DFT results

Ru_Ni at the Σ3 (111)[1-10] STGB in CsCl-type NiAl, 1 solute atom per 0.57 nm²; RPBE (remark: not checked against measurements); minimum segregation energy over all sites, relative to a substitutional site in bulk NiAl (negative if bound): -0.13 eV